Calculated properties

* zinc-blende AlP, gallium substitutional on aluminum, neutral charge state, defect density 1×10²⁰ cm⁻³: r²SCAN + T-matrix and Boltzmann transport (remark: this method missed its lab check) mean phonon-defect scattering rate (1 THz) 0.095 ns⁻¹, mean phonon-defect scattering rate (1.5 THz) 0.62 ns⁻¹, mean phonon-defect scattering rate (2 THz) 3.0 ns⁻¹, mean phonon-defect scattering rate (3 THz) 71 ns⁻¹, mean phonon-defect scattering rate (4 THz) 73 ns⁻¹, mean phonon-defect scattering rate (6 THz) 40 ns⁻¹
* amorphous In-Ga-Zn oxide (In:Ga:Zn = 1:1:2), H atom (neighbours Ga at 1.66 Å (which has 3 O), Zn at 1.83 Å (3 O), In at 2.20 Å (5 O); nearest O at 2.65 and 2.66 Å) at an O vacancy holding one H (charge 0; as H on metal; the missing O was bonded to 1 In, 1 Ga and 2 Zn; nearest metals Zn at 1.9 Å, Ga at 2.0 Å, In at 2.1 Å, Zn at 2.3 Å and Zn at 3.4 Å): r2SCAN (remark: a learned potential made the glass; it may ionize in a larger cell; this form is never the stable one in HSE06) net s spin on the atom (in its PAW sphere) 0.002 electrons
* CH3NC(CH2)N(a) → CH2CN(a) + CH3N(a) at the Al-terminated RuAl(100) surface: r²SCAN+rVV10//rev-vdW-DF2 (remark: the same calculation in rev-vdW-DF2 missed its lab check) activation barrier from the adsorbed reactant 1.55 eV
* surface-bound H2O on silicon-terminated CoSi2(111): rev-vdW-DF2 (remark: this method missed its lab check) adsorption energy (negative if bound) -0.34 eV
* amorphous In-Ga-Zn oxide (In:Ga:Zn = 10:1:1), In atom (bonded to 6 O; 2.83 Å from the defect) at interstitial H (charge -1; as a hydroxyl; nearest metals In at 2.6 Å, In at 2.7 Å, In at 2.7 Å, In at 2.8 Å and In at 2.9 Å): r2SCAN (remark: not checked against measurements; a learned potential made the glass; it may ionize in a larger cell; metals trap two of the electrons, and in HSE06 such forms are almost never as stable as charge +1; without the cell's charged background, about 0.2 eV higher per unit of positive charge; with the core hole its sign may differ) initial-state In 1s binding-energy shift (relative to its element's mean in the defect-free film) -0.32 eV, initial-state In 1s binding-energy shift (relative to the same atom without the defect) -0.30 eV
* phosphorus at the coincidence-lattice interface of copper (111) with the tantalum-terminated (0001) face of WC-type TaN, interfacial solute density of one atom per 0.66 nm², 4:3 surface cells in coincidence at 30°, TaN side strained by -0.6% and -0.6%: r2SCAN (remark: this method missed its lab check; an idealized interface, with no sites tried inside the TaN; the host has moments that may be an artifact; the conductor would break within itself first) Rice-Wang change in the work of separation per solute atom (negative if embrittling) (solute on the Cu fracture surface) -0.21 eV, change in the work of separation per area (solute on the Cu fracture surface) -0.05 J/m²
* gaseous Bi(NMe2)2: ωB97M-V//PBE0-D3(BJ) ground-state spin multiplicity 2
* two-atom system of uncharged Tc and Te in free space, head-on approach along the lowest potential curve found, at the stated c.m. energy: scalar-relativistic LDA (remark: not checked against measurements) distance of closest approach (at 1 eV) 1.879 Å, distance of closest approach (at 3 eV) 1.818 Å, distance of closest approach (at 10 eV) 1.680 Å, distance of closest approach (at 30 eV) 1.488 Å, distance of closest approach (at 100 eV) 1.219 Å, distance of closest approach (at 300 eV) 0.960 Å
* B substituting for Si at the coincidence interface of Si-terminated CoSi2(111) with Ta-terminated WC-type TaN(0001), one solute atom per 0.86 nm², matched at 7:12 surface cells, rotated by 10.9°, TaN strained by -2.2% and -2.2%: r2SCAN (remark: this method missed its lab check; an idealized interface, with no sites tried inside the TaN; the conductor would break within itself first) Rice-Wang change in the work of separation per solute atom (negative if embrittling) (solute on the CoSi2 fracture surface) 1.03 eV, change in the work of separation per area (solute on the CoSi2 fracture surface) 0.19 J/m²
* the reactant complex of the gas-phase reaction HfCpCl3 + cyclo[NHSiH2NHSiH2] → Hf(cyclo[NSiH2NHSiH2])Cl3 + CpH, singlet; second reactant: a molecular model of a silazane ring of two Si; surface modeled: silicon nitride: ωB97X-D3(BJ) total Hirshfeld charge on the first reactant's atoms -0.15 e
* GaAs in F-43m, cubic, [211] tensile deformation with full transverse and shear relaxation: RPBE true tensile stress (at 1% tensile strain) 0.97 GPa, true tensile stress (at 2.5% tensile strain) 2.38 GPa, true tensile stress (at 5% tensile strain) 4.57 GPa, true tensile stress (at 7.5% tensile strain) 6.45 GPa, true tensile stress (at 10% tensile strain) 8.02 GPa, true tensile stress (at 12.5% tensile strain) 9.19 GPa
* the gas-phase ion-pair formation e⁻ + SnF4(AsH3) → SnF3(AsH3)⁺ + F⁻ + e⁻: ωB97M-V//ωB97X-D3(BJ) (remark: not checked against measurements) thermochemical threshold energy at 0 K 9.03 eV
* rock-salt TaC in Fm-3m, cubic, interstitial oxygen (O_i) diffusion, path: the lowest for long-range travel: PBEsol (remark: not checked against measurements) lowest principal value of the saddle's elastic dipole less the ground state's orientation average (positive if it expands the crystal) -3.9 eV, middle principal value of the saddle's elastic dipole less the ground state's orientation average (positive if it expands the crystal) -0.3 eV, highest principal value of the saddle's elastic dipole less the ground state's orientation average (positive if it expands the crystal) -0.3 eV
* hydroxyl-terminated alpha-Al2O3(1-102) with 4.1 terminal and 4.1 bridging OH groups per square nanometer, surface O atom (bonded to 4 Al; 2.3 Å below the surface's top heavy atom; one of 10 alike): r²SCAN ΔSCF on r²SCAN+rVV10 geometries core-level O 1s binding energy (from the vacuum level, calibrated to one measured line) 535.87 eV, core-level O 1s binding-energy shift (relative to the substrate's own line) 0.05 eV, initial-state part of the O 1s shift (relative to the substrate's own line) 0.04 eV, final-state (screening) part of the O 1s shift (relative to the substrate's own line) 0.01 eV
* anatase (TiO2), copper substitutional on titanium, charge +1, spin 2, about Cs symmetry, nucleus: Cu with 6 O at 1.94 to 2.04 Å, part of the defect and with the most spin: HSE06 (remark: a lower, rearranged state exists) net spin on the atom (in its Voronoi cell) 1.089 electrons, net s spin on the atom (in its PAW sphere) -0.010 electrons, net p spin on the atom (in its PAW sphere) -0.015 electrons, net d spin on the atom (in its PAW sphere) 1.117 electrons
* clean, 2×1-reconstructed (001) face of silicon, band of the symmetric Si-Cl stretch of Cl bonded to Si (one mode per cell) at the reacting site after the step SiH2Cl2(g) → SiHCl2* + H* (at the two atoms of one dimer (bare Si and bare Ge)), A_cell = 2.4 nm²: r²SCAN+rVV10 (remark: the product may have lower forms) harmonic wavenumber 520 cm-1, harmonic wavenumber with D in place of H 504 cm-1
* the gas-phase protolysis SiH2Cl2 + HI → SiHCl2I + H2: PW6B95-D3(BJ)//ωB97X-D3(BJ) reaction enthalpy at 298 K -65.6 kJ/mol
* polar orthorhombic (Pca21) HfO2 with Sn on 6.25% of the cation sites, (001) film at -2% biaxial strain, one quasi-random Hf30Sn2O64 cell, single domain, axis 1 the long one and 3 along the polarization as counted from fluorite: r²SCAN+rVV10 clamped-ion piezoelectric constant e33 0.65 C/m², internal-strain part of the piezoelectric constant e33 -1.56 C/m², clamped-ion elastic constant C33 469 GPa
* non-crystalline Ga-Zn oxide of metal composition Ga:Zn = 1:5, O atom (bonded to 1 Ga and 2 Zn; 2.90 Å from the defect) at an O vacancy (charge +2; the missing O was bonded to 4 Zn; nearest metals Zn at 1.9 Å, Zn at 2.4 Å, Zn at 2.7 Å, Zn at 2.8 Å and Ga at 3.1 Å): HSE06 on r²SCAN geometries (remark: such values missed their lab check; a learned potential made the glass; includes a lasting rearrangement of the glass) quadrupole coupling C_Q of ¹⁷O 4.77 MHz
* the 180° domain wall on (21-30) in wurtzite Zn0.917Mg0.083O, an IDB* with a kink every 2½ cells, whose step moves those kinks, one random arrangement of 216 sites: r²SCAN+rVV10 lattice constant a (of a single domain) 3.229 Å, lattice constant c (of a single domain) 5.188 Å
* reaction Rh(EtCp)(cod)* → Rh(cyclo[C(CHCH3)CHCHCHCH])(cod)* + H* on Rh(111), cod: 1,5-cyclooctadiene: harmonic transition-state theory on r²SCAN+rVV10//rev-vdW-DF2 (remark: the same calculation in rev-vdW-DF2 missed its lab check on barriers; the slab's lower magnetic state isn't used) log10 of the forward rate constant in s⁻¹ (200 °C) 11.3, log10 of the forward rate constant in s⁻¹ (300 °C) 11.5, log10 of the forward rate constant in s⁻¹ (400 °C) 11.7, log10 of the backward rate constant in s⁻¹ (300 °C, per site at unit coverages) -6.8, log10 of the reaction probability per collision from the gas (300 °C) 0.0
* two-atom system of uncharged I and Hg in free space, screened-to-unscreened ratio of the internuclear potential, for the lowest state found: scalar-relativistic r²SCAN (remark: not checked against measurements) screening function (0.9 Å apart) 0.00842, screening function (1 Å apart) 0.00594, screening function (1.1 Å apart) 0.00417, screening function (1.2 Å apart) 0.00294, screening function (1.3 Å apart) 0.00207, screening function (1.4 Å apart) 0.00146
* atomic O adsorbed on a free monolayer of MoS2, with one top S in 16 missing, surface concentration 0.72E14 cm-2: r²SCAN+rVV10 deformation energy of the surface 0.07 eV, interaction energy of the deformed adsorbate and surface -7.22 eV, nonlocal dispersion term of the adsorption energy -0.13 eV, zero-point energy change on adsorption 0.09 eV, highest harmonic wavenumber of the adsorbate 547 cm-1
* amorphous InGaZnO4 quenched at 270 K/ps, In atom (bonded to 6 O; 2.87 Å from the defect) at interstitial H (charge -1; as a hydroxyl; nearest metals Zn at 2.5 Å, Ga at 2.8 Å, In at 2.9 Å, Zn at 3.0 Å and Ga at 3.1 Å): r2SCAN (remark: not checked against measurements; a learned potential made the glass; metals trap two of the electrons, and in HSE06 such forms are almost never as stable as charge +1; includes a lasting rearrangement of the glass; without the cell's charged background, about 0.2 eV higher per unit of positive charge; with the core hole its sign may differ) initial-state In 1s binding-energy shift (relative to its element's mean in the defect-free film) -0.27 eV, initial-state In 1s binding-energy shift (relative to the same atom without the defect) -0.26 eV
* CH3 adsorbed on Ru(0001) precovered with 1.3 PhEt per nm², 1.59 nm² cell, PhEt: ethylbenzene: RPBE//rev-vdW-DF2 (remark: the same calculation in rev-vdW-DF2 missed its lab check on clean surfaces; the clean surface's cell may differ in width) change in adsorption energy from the clean surface (positive if weaker) 0.18 eV
* bare copper(111), reaction HfCp(NMe2)3 → C11H22HfN3* + H* (by C-H scission; HfCp(NMe2)3 = (cyclopentadienyl)tris(dimethylamido)hafnium) at a full inhibitor layer of 1,2,4-triazole (bound by triazole → C2H2N3* + ½ H2; 5.4 per nm²), 1.48 nm² periodic slab, gas held at 10 Pa: transition-state theory on r²SCAN+rVV10 (remark: not checked against measurements; an unconfirmed saddle; the inhibitors move aside, over an unknown barrier; with estimated vibrations) Arrhenius activation energy of the reaction from the adsorbed state (250 °C) 1.30 eV, log10 of the prefactor of the reaction from the adsorbed state in s⁻¹ (250 °C) 13.1, log10 of the rate constant of the reaction from the adsorbed state in s⁻¹ (250 °C) 0.6, log10 of the reverse rate constant in s⁻¹ (250 °C) -1.6, log10 of the reaction probability per collision (250 °C) -5.7
* decomposition of adsorbed Mo(NH3)(CO) to adsorbed Mo(NH3) and CO over the Mo/N-terminated (001) surface of β-Mo2N: RPBE//rev-vdW-DF2 (remark: this method puts whole depositions too far uphill) reaction energy (each species adsorbed separately) 0.29 eV
* anatase TiO2 with 2 Al for Ti and 1 O vacancy in 16 formula units, one quasi-random cell, stress-free: HSE06 on r²SCAN+rVV10 geometries (remark: the same calculation in r2SCAN+rVV10 missed its lab check; these methods wrongly put other TiO2 phases below rutile) energy relative to the rutile phase -44.5 meV per formula unit
* gaseous VO(NH2)3, name: triamidooxovanadium: ωB97M-V//ωB97X-D3(BJ) N 2p share of the orbital emptied by vertical ionization 96 %, root-mean-square radius of the orbital emptied by vertical ionization 2.0 Å
* a bilayer of α-In2Se3 (fourfold side down) on α-In2Se3 (fourfold side up) sliding from AcBbA BcCaB to AcBbA CaAbC stacking, sites lettered from the bottom, anions in capitals: r²SCAN+rVV10 (remark: not checked against measurements; a layer's own planes slip at some shifts, so it may keep its form only by symmetry) energy of a shear domain wall (Frenkel-Kontorova model) 0.670 eV/nm, energy of a tensile domain wall (Frenkel-Kontorova model) 1.221 eV/nm, width of a tensile domain wall (Frenkel-Kontorova model) 6.72 nm
* hydroxylated α-cristobalite SiO2(101) (single silanols, 4.9 OH/nm²), surface O atom (bonded to Si, and to Al of the adsorbate; 0.3 Å below the adsorbate-free surface's top heavy atom) beside the adsorbed product of the step O-AlMe2* + H → O-AlMe* + CH4 (earlier: AlMe3 monomer binds at O-H and loses Me as CH4), areal coverage of 0.61 per square nanometer: r²SCAN ΔSCF on r²SCAN+rVV10 geometries (remark: its lab check passed, but had no case like this; the product may have lower forms) core-level O 1s binding energy (from the vacuum level of the adsorbate-free surface, calibrated to one measured line) 536.61 eV, core-level O 1s binding-energy shift (relative to the substrate's own line) -1.36 eV, initial-state part of the O 1s shift (relative to the substrate's own line) -1.05 eV, final-state (screening) part of the O 1s shift (relative to the substrate's own line) -0.31 eV
* HfZrO4 in Pc, F on O's site, polar orthorhombic phase, Hf and Zr in alternate (001) planes, charge 0, spin 1/2, on the O site with 1 Hf and 2 Zr at a mean 2.11 Å, about C1 symmetry, nucleus: Hf with 7 O at 2.05 to 2.25 Å, 3.25 Å from the atom with the most spin: PBEsol on HSE06 geometries (remark: hardly checked against measurements for such a metal; the isotropic part lacks core polarization) isotropic ¹⁷⁷Hf hyperfine coupling a -4.33 MHz, axial ¹⁷⁷Hf hyperfine coupling b (A∥ = a + 2b) 3.02 MHz